With rev-vdW-DF2, we obtain for the reaction Ta((CH3)3CN)(N(CH3)2)2(NH)* → Ta((CH3)3CN)(N(CH3)2)2* + NH* on N-terminated ε-TaN(10-11) a Ta-N bond length in the transition state (breaking bond) of 2.79 Å, a magnitude of the imaginary vibrational wavenumber at the saddle point, slab kept rigid of 221 cm⁻¹, a Q_ads^TS (Bader, net) of -0.85 e and a ΔZPE‡ (forward) of -0.03 eV. Calculations on the surface reaction Ta(N(CH3)2)4(ads) → Ta(N(CH3)2)3(ads) + N(CH3)2(ads) on Al3Ta(110) with Al termination with rev-vdW-DF2 (remark: the barrier may be too low, as DFT didn't follow the whole path) yield a Ta-N bond length in the transition state (breaking bond) of 3.26 Å, a magnitude of the imaginary vibrational wavenumber at the saddle point, slab kept rigid of 17 cm⁻¹, a Q_ads^TS (Bader, net) of -1.43 e and a ΔZPE‡ (forward) of -0.05 eV.